1. Be2 S1 Se1 (space group I-42d, no. 122), external pressure of 12 GPa: HSE06 theoretical lowest direct band-gap energy E_dir 3.448 eV